At the r²SCAN level, ordered Mg0.25Cd0.5Zn0.25S0.25Te0.75 (space group #38) shows a volume per atom of 30.5 Å3/atom.

At the GFN1-xTB (tight binding) level, ordered GaP0.5As0.25Sb0.25 (space group #25) shows a volume per atom of 24.3 Å3/atom.